DFT results

Calculations on a surface Co atom (bonded to 9 Co, and to O of the adsorbate; 0.1 Å above the adsorbate-free surface's top heavy atom) beside intact adsorbed H2O2 on clean Co(0001) (coverage 1.19 per nm²) with r2SCAN ΔSCF on r2SCAN+rVV10 geometries (remark: its calibration, in a metal, may not carry over; at best metastable, as a reacted form is lower; about the mean of a spin-split line) yield a Co 2p3/2 BE (vs. E_F, one-point calibration to experiment) of 778.33 eV.